{"compound": "Al(CH3CH(CH2)CH3)2 adsorbed on Al/Cu-terminated θ-CuAl2(101)", "method": "optB88-vdW//rev-vdW-DF2", "remark": "the same calculation in rev-vdW-DF2 missed its lab check", "formation energy (against Al(s), CH4(g) and H2(g)) [eV]": 3.76}
{"compound": "diffusion of the pair of substitutional Ti and a vacancy on Al sites along the Σ5 (310)[001] symmetric tilt grain boundary in L12 Al3Sc", "method": "DFT-PBEsol", "remark": "not checked against measurements; not relaxed in its magnetic state", "segregation energy from the same defect in bulk Al3Sc (negative if bound) [eV]": -2.42}